First-principles data

Calculations on the (010) surface of La3RuSn in P21/m (10.9 Å film) with hybrid DFT (HSE06) (remark: doubtful: it includes the strain energy of another functional's geometry) yield a γ_surf of 0.93 J/m^2.
With optB88-vdW, we obtain for a neutral La vacancy (next to 2 Ag and 10 Si) in La2AgSi3 in Fmmm (24-atom cell) a mean density of states in a window of roughly ±0.4 eV centred on E_F of 0.468 states/eV per atom.
Calculations on a neutral Te vacancy defect (site 1 of 2) in RhPd3Te6 in R3 (30-atom cell, from the pure elements) with PET-OMAD-S (machine-learned potential) yield an E_f of 1.68 eV.
With DFT-PBEsol, we obtain for ZrPd9Sb2 in P4/mmm a mean density of states in a window of roughly ±0.4 eV centred on E_F of 0.457 states/eV per atom.
With DFT-PBEsol, we obtain for Sr replacing Ba (next to 3 O) in Ba6IrO2 in C2/m (1 in 18) a mean density of states in a window of roughly ±0.4 eV centred on E_F of 0.660 states/eV per atom.
With DD-r2SCANH, we obtain for Au substituting for Ta in LaTaO4 in Cmc21 (1 in 4) a calculated largest gap near E_F of 3.626 eV and a calculated energy separation between the highest filled and lowest empty states of 3.626 eV.
Calculations on the (010) surface of SrAgBiSe3 in P21/m (6.3 Å film) with DFT (r2SCAN) yield a γ_surf of 0.61 J/m^2.
Calculations on neutral C at an interstitial site in Y8GeSe3S3 in R-3m (30-atom cell) with DFT-PBEsol yield a mean density of states in a window of roughly ±0.4 eV centred on E_F of 0.376 states/eV per atom.
Calculations on a neutral Ca antisite on the Ag site in CaAgZn4 in F-43m (24-atom cell) with hybrid DFT (HSE06) yield a mean density of states in a window of roughly ±0.4 eV centred on E_F of 0.301 states/eV per atom.
Calculations on the Zr2TiAl (110) surface in Fm-3m (4.8 Å film) with r2SCAN+D3(BJ)-ATM yield a workfunction of 3.64 eV.
Calculations on the Co3Pt2Al (110) surface in P4/mmm (7.6 Å film) with EAM (force field) yield a γ_surf of 2.16 J/m^2.
Calculations on a neutral Hf vacancy defect in SrHfB2C2 in P-3m1 (24-atom cell, from the pure elements) with LAK (remark: doubtful: it includes the strain energy of another functional's geometry) yield an E_f of 0.80 eV.
Calculations on a neutral Ag vacancy defect (8-fold site) in SrAg4 in I4/mmm (25-atom cell) with MS1 yield a mean density of states in a window of roughly ±0.4 eV centred on E_F of 0.337 states/eV per atom.
Calculations on famatinite Cu3SbS4 in I-42m with DFT (LDA) yield a mean density of states in a window of roughly ±0.4 eV centred on E_F of 0.255 states/eV per atom.
Calculations on the SrCuCrAs2 (100) surface in I-4m2 (8.0 Å film) with r2SCAN+rVV10 (remark: doubtful: it includes the strain energy of another functional's geometry) yield a γ_surf of 0.95 J/m^2.
With hybrid DFT (HSE06), we obtain for Ca replacing Mg in MgLa2Pd3As4 in P-4m2 (1 in 4) (remark: doubtful: it includes the strain energy of another functional's geometry) a substitutional energy of -0.19 eV.
Calculations on Nb2IrSi2 in P4/mbm with PET-OMat-S (machine-learned potential) yield a lowest zone-center optical phonon frequency (negative if imaginary) of 57.57 cm^-1.
With hybrid DFT (HSE06), we obtain for the Cd3Hg2STe4 (11-20) surface in R3m (9.0 Å film) an ionisation energy of 5.70 eV.
Calculations on Sb replacing Bi in Pt5GaBi in P4/mmm (1 in 4) with N12 (remark: doubtful: it includes the strain energy of another functional's geometry) yield a substitutional energy of -0.89 eV.
With DFT-PBEsol, we obtain for the Ti2IrSi2 (010) surface in C2/m (5.8 Å film) a calculated energy gap of 0.00 eV.
With DFT (r2SCAN), we obtain for Y replacing Eu in EuBi2O4Br in P4/mmm (1 in 4) a substitutional energy of -1.71 eV.
With DFT (r2SCAN), we obtain for P replacing S (next to 2 Mo and 1 Zr) in Zr2WMoS8 in Pmm2 (1 in 16) (remark: doubtful: it includes the strain energy of another functional's geometry) a substitutional energy of 1.34 eV.
With hybrid DFT (HSE06), we obtain for the HfGaAl (001) surface in P4/nmm (20.9 Å film) a workfunction of 4.11 eV.
With r2SCAN-L, we obtain for Se replacing O in Bi2O2Te in I4/mmm (1 in 10) a calculated largest gap near E_F of 0.327 eV and a calculated energy separation between the highest filled and lowest empty states of 0.327 eV.
With PET-OMAD-S (machine-learned potential), we obtain for Rb2AgPS4 in P-1 a ΔH_f of -0.77 eV per atom.
Calculations on LaIrRhSnP in P4/nmm with PET-OMat-S (machine-learned potential) (remark: without LO-TO splitting) yield a top zone-centre optical mode of 413 cm^-1.
With DFT (LDA), we obtain for Mo2CoRh3Cu2 in C222 a calculated energy gap of 0.00 eV.
With DFT (LDA), we obtain for a (110) film of ZrCu2In (about 9 Å thick) a mean density of states in a window of roughly ±0.2 eV centred on E_F of 0.496 states/eV per atom.
With r2SCAN+rVV10, we obtain for Ti replacing Lu in La2YLuO6 in P21/c (1 in 4) a calculated largest gap near E_F of 3.099 eV and a calculated energy separation between the highest filled and lowest empty states of 0.785 eV.
With DFT (LDA), we obtain for a neutral F vacancy defect in ScOF in Fddd (48-atom cell) a total magnetic moment per cell of 1 μB and a largest atomic spin magnetic moment of 0.292 μB.
With DFT (r2SCAN), we obtain for the MgHfAs2 (11-20) surface in R-3m (11.4 Å film) a mean nearest-neighbour (NN) spacing of 2.631 Å, a slab thickness between the outermost nuclei of 10.04 Å and a minimum interatomic distance of 2.556 Å.
With DFT-PBEsol, we obtain for the ZrPdSn (001) surface in Pnma (11.8 Å film) a γ_surf of 1.71 J/m^2.